| formula | space group | case | method | result |
|---|---|---|---|---|
| Pt4CoCuAl6 | I4/mmm | - | LDA | density of states within about 0.4 eV of the Fermi level 0.356 states/eV per atom |
| orthorhombic Ir₃Fe₃Pd | No. 63 | 9 GPa | r²SCAN | density of states within about 0.4 eV of the Fermi level 0.853 states/eV per atom; largest spin moment on one atom 3.071 μB |
| Pt4NiAg | P4/mmm | no spin | LAK | density of states within about 0.4 eV of the Fermi level 1.095 states/eV per atom |
| Hf2Zr2Pt3Au | Pmm2 | - | PBEsol | density of states within about 0.4 eV of the Fermi level 0.835 states/eV per atom; energy relative to the I4mm order -8.662 meV/atom |
| SrLaAgZn | Pm | Pm order with 50% unlike pairs | HSE06 | density of states within about 0.4 eV of the Fermi level 0.764 states/eV per atom |
| monoclinic Mo₆MnFeAl₄C₄ | No. 8 | - | HSE06 | density of states within about 0.4 eV of the Fermi level 0.316 states/eV per atom; spin polarisation near the Fermi level -10.60 %; largest spin moment on one atom 2.552 μB |
| NbSn4S8Se2 | P3m1 | +4.5% shear strain between [11-20] and [0001] | rev-vdW-DF2 | density of states within about 0.4 eV of the Fermi level 0.181 states/eV per atom; energy relative to the unstrained cell 1.628 meV/atom; shear stress 0.501 GPa |
| triclinic WSn₂S₄Se₂ | No. 1 | Cm-ordered | r2SCAN+rVV10 | density of states within about 0.4 eV of the Fermi level 0.300 states/eV per atom; energy relative to the C2/m order -23.58 meV/atom |